DFT results

When the initial uptake of bis(ethylbenzene)molybdenum with no inhibitor on bare Mo(110) as against amorphous SiO2 with 4.1 × 10¹⁴ OH/cm² (precursor pressure of 10 Pa) is calculated with transition-state theory on r2SCAN+rVV10 (no better than guessing on published processes) (remark: this method missed its lab check on sticking probabilities; first steps on ideal surfaces, not a film's selectivity; one patch of a glass that a learned potential made; the limits are for a further step that takes 1 s or no time; the slab has a lower form; this approach missed its lab check on selectivity; uptake on Mo(110) may be too high; uptake on SiO2 is rough), the lower limit of the common logarithm of the Mo(110)-to-SiO2 uptake-rate ratio at 150 °C is 5.9, the lower limit of the common logarithm of the Mo(110)-to-SiO2 uptake-rate ratio at 250 °C is 5.9, the lower limit of the common logarithm of the Mo(110)-to-SiO2 uptake-rate ratio at 350 °C is 5.9, the upper bound on log10 of the uptake-rate ratio, Mo(110) to SiO2, at 150 °C is 7.4, the upper bound on log10 of the uptake-rate ratio, Mo(110) to SiO2, at 250 °C is 9.7 and the upper bound on log10 of the uptake-rate ratio, Mo(110) to SiO2, at 350 °C is 11.3.